First-principles data

Fe2Co2Pt3 (I4mm, no. 107) / PET-OMat-S (machine-learned potential) / minimum optical phonon frequency ω_min at the Γ point (imaginary modes negative) 57.00 cm^-1